DFT results

compound & space group & method & formation energy from the elements [eV/atom] \\
\hline
MnScInBr6 & P312 & r2SCAN+U+rVV10 & -1.4 \\
C6H5N2Cl & P-1 & r2SCAN+rVV10 & 0.0 \\
Nd-Fe-Al compound Nd₂Fe₁₅Al₂ & R3̄m & r2SCAN & 0.0 \\
Mg3NbIr4 & P4/mmm & r2SCAN & -0.6 \\